Task: estimate the r2SCAN result for an O atom (bonded to 1 In, 1 Ga and 1 Zn; 3.90 Å from the defect) at interstitial H (charge +1; as a hydroxyl; nearest metals Zn at 2.5 Å, Ga at 2.6 Å, In at 2.6 Å, Zn at 2.9 Å and In at 3.1 Å) in amorphous InGaZnO4 (cooled at 270 K/ps) (remark: such values missed their lab check; a learned potential made the glass).
Answer: quadrupole coupling C_Q of ¹⁷O 4.85 MHz and field-gradient asymmetry η 0.20